DFT results

Calculations on the etch step (*O)3Si(OH) + HF(g) → (*O)2SiF(OH) + *OH (HF breaking the Si-O back bond, with a neighbouring group of the surface as the proton's relay) on α-cristobalite SiO2(101) with 4.9 single silanols per nm² (1.63 nm² cell) with ωB97M-V//r²SCAN+rVV10 with a CCSD(T) cluster correction (remark: not checked against measurements) yield an adsorption energy before reaction (negative if bound) of -0.62 eV and a ΔE from the separated reactants to the product of 0.25 eV.